DFT results

DFT (r2SCAN) gives a PtSbSe(010) slab (space group Pmn2$_1$, #31) (20.7 Å film) a γ$_{surf}$ of 1.28 J m⁻².

hybrid DFT (HSE06) predicts that a LaYPt$_2$(010) slab (space group Amm2, #38) (11.5 Å film) (remark: doubtful: it includes the strain energy of another functional's geometry) has a γ$_{surf}$ of 1.21 J m⁻².

hybrid DFT (HSE06) gives a TiTaWRu(110) slab (space group P4mm, #99) (17.7 Å film) (remark: doubtful: it includes the strain energy of another functional's geometry) a γ$_{surf}$ of 3.18 J m⁻².

hybrid DFT (HSE06) predicts that the (001) surface of In2SnO5 (space group Cmcm) (15.7 Å film) has a γ$_{surf}$ of 1.14 J m⁻².